Computed values

compound	symmetry	system	functional	a-axis ρ₀λ figure of merit in the constant-mean-free-path approximation [×10⁻¹⁶ Ω m²]	product of bulk resistivity and electron mean free path for current along c, with constant mean free path [×10⁻¹⁶ Ω m²]	resistivity scaling figure of merit ρλ (constant-λ approximation, from orientation-averaged σ) [×10⁻¹⁶ Ω m²]
BaZnSn	P63/mmc	r2SCAN structure	r2SCAN with spin–orbit coupling	77.3	194	96.7
hexagonal Al₃Zr₄	P6/mmm	r2SCAN lattice parameters and atomic positions	r2SCAN with spin–orbit coupling	21.9	12.2	17.3